crystal & system & method & remark & binding energy E$_b$ of the molybdenum 3d5/2 level with respect to the Fermi energy after calibration to one experimental line [eV] & Mo 3d5/2 BE shift from the substrate signal [eV] \\
\hline
pristine molybdenum (110) substrate & surface Mo atom (bonded to 10 Mo, and to C of the adsorbate; 0.1 Å above the adsorbate-free surface's top heavy atom; one of 2 alike) beside intact adsorbed C2H4, θ = 0.89 nm⁻² & PBEsol ΔSCF on r²SCAN+rVV10 geometries & at best metastable, as a reacted form is lower & 227.77 & -0.13 \\